First-principles data

formula; space group; case; functional; ⁶⁹Ga quadrupole coupling constant [MHz]; net spin within the atom's Voronoi cell [electrons]
wurtzite GaN; P63mc; interstitial Co, charge +1, spin 1, about C3v symmetry, nucleus: Ga with 4 N at 1.94 to 1.95 Å, 4.06 Å from the atom with the most spin, mean of 3 alike; r2SCAN on HSE06 geometries; 7.30; 0.011